DFT results

## rutile cell of 8 TiO2 formula units with 2 Ti replaced with Sr and 2 O atoms removed, energetically most favorable arrangement found, no external stress, P1 space group, axes of the rutile parent cell with a ≤ b, single-domain fixed-cell response at 0 K
DFT-LDA results
remark: the same calculation in r2SCAN+rVV10 missed its lab check; the rutile cell is probably only metastable; the rutile cell is partly reconstructed; functionals give different forms of the rutile cell; undoped rutile TiO2 comes out much too soft
average static permittivity ⟨ε_s⟩: 21.0
a-axis static dielectric constant: 19.2
static dielectric constant along b: 20.6
static permittivity ε_c: 23.2

## lanthanum-doped TiO2 anatase (2 La in place of titanium and 1 vacant oxygen site in 16 formula units), lowest arrangement found, stress-free, space group Pm, the ideal anatase cell's axes a ≤ b, single domain at 0 K and fixed strain
DFT-LDA results
remark: the same calculation in r2SCAN+rVV10 missed its lab check; the anatase cell is partly reconstructed; functionals give different space groups; the cell is polar, so this may be a frozen ferroelectric's response
average static permittivity ⟨ε_s⟩: 49.8
a-axis static dielectric constant: 88.3
static dielectric constant along b: 37.1
static permittivity ε_c: 23.9

## a (111) superlattice of perovskite SrTiO3 and CaHfO3, 3 and 1 cation planes in turn, stress-free, space group R3, pseudocubic axes a ≤ b ≤ c, single domain at 0 K and fixed strain
r²SCAN+rVV10 with PBEsol's Born charges and ε∞ results
remark: this method missed its lab check; the cell is polar, so this may be a frozen ferroelectric's response; omits the quantum motion that keeps real SrTiO3 non-polar
average static permittivity ⟨ε_s⟩: 74.5
cross-plane static dielectric constant κ: 69.2
a-axis static dielectric constant: 74.1
static dielectric constant along b: 74.3
static permittivity ε_c: 75.0

## polar orthorhombic ZrO2 (space group Pca2_1) with 3.12% of the cations replaced by Y and 3.12% by V, fully relaxed Zr30YVO64 supercell, one special quasi-random structure
r²SCAN+rVV10 results
average low-frequency dielectric constant at constant strain: 27.6
low-frequency dielectric constant along [100], the long axis, at constant strain: 23.2
clamped static relative permittivity along b: 29.6
clamped static relative permittivity along the polar axis c: 29.9